At the DFT-HSE06 level, Ac$_{2}$GeAt$_{2}$ (space group No. 166) shows a calculated E$_{g}$^dir of 0.85 eV, a calculated band-gap energy (incl. SOC) of 0.66 eV and a calculated smallest direct gap including spin–orbit coupling (SOC) of 0.70 eV.

According to DFT-r2SCAN, Ta$_{3}$Ti$_{2}$B$_{6}$ (space group No. 65) has a shortest B–B bond length of 1.81 Å, a Ta–B nearest-neighbor distance of 2.36 Å and a Ti–B nearest-neighbor distance of 2.37 Å.